First-principles data

DD-PBE0 on HSE06 geometries predicts that Al on Ga's site next to interstitial N in wurtzite GaN [P63mc] (charge 0, spin 1/2, about C1 symmetry, nucleus: Ga with 4 N at 1.91 to 1.96 Å, 4.42 Å from the atom with the most spin) (remark: the isotropic part lacks core polarization) has an isotropic ⁶⁹Ga hyperfine coupling a of 13.4 MHz and an axial ⁶⁹Ga hyperfine coupling b (A∥ = a + 2b) of 1.42 MHz.